[DFT-PBEsol] FePt (space group R-3m): theoretical density = 15.40 g/cc, mean NN distance = 2.659 Å, a = 2.690 Å, lattice parameter c = 12.95 Å, average nearest-neighbor distance at the 12-coordinate Pt site = 2.674 Å; vs measured: FePt (P4/mmm): density 15.5 g/cm³ (equiatomic permanent-magnet alloy)
[DFT-PBEsol] Ba2CoMoO6 (space group P4/mmm): theoretical density = 6.750 g/cc, mean NN distance = 2.097 Å, a = 3.956 Å, lattice parameter c = 8.261 Å, average nearest-neighbor distance at the 6-coordinate Co site = 2.069 Å